DFT results

[r²SCAN] oxygen vacancy with an added hydrogen atom near the interface of monoclinic HfO2(001) deposited on amorphous SiO2, distance to interface 1 = 5.9 Å, in m-HfO2 (remark: one site in one model; a metastable level in HSE06; the passivant doesn't stay bonded at the defect; its depth differs with its charge; the same calculation in HSE06 missed its lab check): Fermi level above the monoclinic HfO2 VBM at which charge states +3 and +2 have equal formation energy = 2.72 eV, Fermi level above the monoclinic HfO2 VBM at which charge states +2 and +1 have equal formation energy = 0.24 eV